Calculated properties

According to MACE-MPA-0 (machine-learned potential), FePd2Al3 in P4/mmm has a lowest zone-center optical phonon frequency (negative if imaginary) of 85.24 1/cm.

According to DFT-PBEsol, Co2AgCu2 in I4mm, No. 107 has a DOS near EF (about ±0.2 eV) of 0.629 states/eV per atom, a spin polarization near the Fermi level of -45.95 % and a largest atomic spin magnetic moment of 1.588 μB.

According to SevenNet-0 (machine-learned potential), PdNiPtSi2 in Pmc21, No. 26 (remark: doubtful: it relaxed to a cell whose proportions differ from the given one's by over 8%) has a volume per atom of 13.5 Å^3/atom.

At the DFT-HSE06 level, germanium disulfide (GeS2) in I-42d, No. 122 (+2% (100) biaxial strain) (remark: doubtful) shows a hole conductivity effective mass (directional harmonic mean) of 0.697 m0.